Simulation summary

Crystal; Symmetry; System; Method; Remark; Electron work function [eV]; observed
B3N2As; I-4m2; (100) surface, 4.2 Å film; LAK; -; 4.73; -
MgMnSi; #129; (100) face, slab thickness = 7.6 Å; HSE06; doubtful; 4.03; -
MoAlN₂; #156; (11-20) face, slab thickness = 9.0 Å; HSE06; -; 3.77; -
CoPd; #187; (11-20) face, slab thickness = 4.0 Å; HSE06; doubtful; 4.34; -
YScAs; #129; (101) face, slab thickness = 3.6 Å; HISS; -; 3.44; -
NiTeS; #156; atomically thin sheet, 1-layer; LDA; doubtful; 4.65; -
ScNiAlN; #129; (100) face, slab thickness = 5.0 Å; HSE06; -; 3.65; -
VSn; -; film with its surfaces parallel to the (10-11) planes, thickness ≈ 8 Å; HSE06; -; 4.34; -
LaRhBN; #129; (001) face, slab thickness = 7.5 Å; r2SCAN+SOC; -; 1.83; -
CaRu₂CP; #63; (100) face, slab thickness = 7.5 Å; PBEsol; -; 4.04; -
YbIn₃; #221; (111) face, slab thickness = 5.3 Å; r2SCAN+SOC; -; 3.60; -
Mg2Ir3Sb; P-3m1; (10-10) surface, 3.8 Å film; HSE06; -; 4.06; -
SrCuGe; #187; (11-20) face, slab thickness = 12.5 Å; TM; -; 3.48; -
Zr₃Fe₂Au; -; film with its surfaces parallel to the (101) planes, thickness: approx. 9 Å, indexing: ordered cell, substitution: Mn for outermost Fe; HSE06; -; 3.58; -
CoAg₃Cu₂; #156; (11-20) face, slab thickness = 8.2 Å; BEEF-vdW; -; 4.41; -
Rb₂LaOsO₆; #225; (110) face, slab thickness = 12.1 Å; r2SCAN; -; 3.66; -
Heusler ScAu₂Al; -; (110) face, slab thickness = 11.5 Å; rev-vdW-DF2; -; 4.23; -
Pb₆S₅; #12; (110) face, slab thickness = 17.6 Å; LDA; -; 3.55; -
Mg3ZnGa4; Immm; (100) surface, 6.0 Å film; PBEsol; -; 3.45; -
Nb2Ru6B; Fm-3m; (111) surface, 13.6 Å film; HSE06; -; 4.76; -
Ca₅PdAg₄; #123; (101) face, slab thickness = 14.1 Å; optB88-vdW; -; 3.28; -
WCrB; #71; (100) face, slab thickness = 9.1 Å; optB86b-vdW; -; 4.72; -
Fe₅Ni; #12; (010) face, slab thickness = 3.6 Å; PBEsol+SOC; not the ground state; 4.08; -
V₂IrTe₆; #12; (100) face, slab thickness = 9.6 Å; r2SCAN; -; 5.16; -
Ta5WRu4; P4/mmm; (110) surface, 9.0 Å film; HSE06; -; 4.69; -
RuFeIrSi; #216; (110) face, slab thickness = 8.3 Å; r2SCAN; -; 4.91; -
CaCuAl; -; film with its surfaces parallel to the (100) planes, thickness ≈ 14 Å, indices referred to the ordered cell; LDA; -; 3.59; -
NbWS4; Cm; sheet, 1 layer; LDA; -; 6.22; -
V₄Mo₃; #166; (0001) face, slab thickness = 18.6 Å; HSE06; -; 3.84; -
Zr₅Al₃; #140; (101) face, slab thickness = 7.2 Å; PBEsol; -; 3.81; Zr5Al3 (phase not stated): work function 3 eV (1550 K, approximate)
Ta₂NbCN₂; #156; (11-20) face, slab thickness = 7.4 Å; r2SCAN+SOC; -; 4.44; -
SrAl; -; film with its surfaces parallel to the (11-20) planes, t ≈ 9 Å, outermost Al atoms replaced with Ga; optB88-vdW; -; 3.24; -